We ran HSE06-D3(BJ)//r2SCAN+rVV10 on the etch step (*Si)GeCl3 → *SiCl + GeCl2(g) (GeCl2 leaving; once the site has reacted with 2 Cl2; Ge in place of the reacting Si atom) on Si(100)-(2×1):Cl with one Cl on each dimer atom (cell area 1.18 nm²) (remark: r2SCAN+rVV10 missed its lab check on barriers; includes the strain of a crowded layer) and found that its activation energy barrier, intermediate as reference is 0.22 eV, its reverse barrier height referenced to the adsorbed products is 0.88 eV and its overall barrier including desorption (largest rise from any state to a later one) is 0.48 eV.
We ran r²SCAN on an In atom (bonded to 6 O; 3.44 Å from the defect) at interstitial H (charge +1; as a hydroxyl; nearest metals Ga at 2.3 Å, Zn at 2.7 Å, In at 2.7 Å, Ga at 2.9 Å and In at 2.9 Å) in amorphous oxide with a metal composition of In:Ga:Zn = 1:3:2 (remark: not checked against measurements; a learned potential made the glass; without the cell's charged background, about 0.2 eV higher per unit of positive charge; with the core hole its sign may differ) and found that its initial-state In 1s core-level binding energy shift relative to the In average in the defect-free film is -0.08 eV and its initial-state chemical shift of the In 1s XPS binding energy from the same atom's defect-free value is -0.02 eV.
When the aqueous conversion of [Ru(C3H2O4)(H2O)4] (octahedral, singlet, ligand bound by 2 carboxyl O) to [Ru(C3H2O4)(H2O)5] (octahedral, singlet, ligand bound by 1 carboxyl O) (balanced by liquid water; ligand, in any protonation state: malonate) is calculated with LC-ωPBE-D3(BJ)/SMD//B3LYP-D4 with no outer waters (remark: not checked against measurements), the change in standard Gibbs free energy at 25 °C is 22.0 kJ/mol.
When a lithium-on-carbon substitution (LiC) in 4H-SiC (P63mc) (4H, Li_C(k), q = -1, Li atom relaxed off-site, akin to an Li_i–vacancy complex) is calculated with r²SCAN, the distance of the lithium atom from its nominal lattice position is 1.46 angstrom.
When CuLi2P (P63/mmc) (r²SCAN geometry) is calculated with r²SCAN, the a-axis ρ₀λ figure of merit in the constant-mean-free-path approximation is 36.2 ×10⁻¹⁶ Ω m², the ρλ along the c axis at constant λ is 121 ×10⁻¹⁶ Ω m² and the resistivity scaling figure of merit ρλ (constant-λ approximation, from orientation-averaged σ) is 47.2 ×10⁻¹⁶ Ω m².
We ran rev-vdW-DF2 on CH3CH2CH2CH2 adsorbed on Co/Si-terminated CoSi(100) (remark: this method missed its lab check) and found that its formation energy ΔEf with respect to gaseous CH4 and H2 is 1.69 eV.
When the reaction IrH(PF3)4(g) + 9/2 H2O2(g) → Ir(s) + 4 POF3(g) + 5 H2O(g) is calculated with optB88-vdW//rev-vdW-DF2 (remark: this method missed its lab check, putting depositions too far uphill), the ΔE_elec of reaction is -14.81 eV, the reaction free energy at 200 °C with each gas at 1 bar is -17.05 eV, the reaction free energy at 300 °C with each gas at 1 bar is -17.49 eV and the reaction free energy at 400 °C with each gas at 1 bar is -17.91 eV.
When an O atom (bonded to 2 In, 1 Ga and 1 Zn; 2.52 Å from the defect) at an O vacancy holding one H (charge +1; as H on metal; the missing O was bonded to 2 In, 1 Ga and 1 Zn; nearest metals Ga at 2.0 Å, In at 2.3 Å, Zn at 2.3 Å, In at 2.4 Å and Zn at 3.3 Å) in amorphous InGaZnO4 is calculated with r²SCAN (remark: not checked against measurements; a learned potential made the glass; without the cell's charged background, about 0.2 eV higher per unit of positive charge; with the core hole its sign may differ), the initial-state O 1s core-level binding energy shift relative to the O average in the defect-free film is 0.55 eV and the initial-state chemical shift of the O 1s XPS binding energy from the same atom's defect-free value is 0.21 eV.